Calculated properties

crystal & symmetry & theory & result \\
\hline
TiN gate on 2.9-nm-thick HfO₂ and 0.4-nm-thick SiO₂ with a capping plane containing 1 Al and 1 Y atoms and a contact plane containing 1 Pt and 1 Ru atoms & - & drift-diffusion with the PBEsol/HSE06 barrier & gate-source threshold voltage 0.511 V; channel sheet charge density 2.82 10¹²/cm² \\
CdSb₂O₄ & No. 12 & r2SCAN+D4, averaged at 300 K & average hole effective mass 1.22 m0 \\